Calculated properties

Within ωB97M-V/SMD//B3LYP-D4 with no outer waters, VO(C2H5O7P2)(OH)(H2O)2²⁻ (aq) (distorted octahedral, doublet, ligand bound by 2 phosphoryl O, protonated at alcohol O and phosphoryl O; ligand, in any protonation state: 1-hydroxyethane-1,1-diphosphonate) is found to have a minimum Wiberg bond order for V–O(P) bonds to the ligand of 0.41, a max. Wiberg bond order V···O (ligand phosphoryl) of 0.44, a WBI for the terminal V–oxo bond of 1.95, a V–OH Wiberg bond index of 0.62, a smallest Wiberg bond order among the V–OH2 bonds of 0.11 and a highest WBI among the V–H2O bonds of 0.27.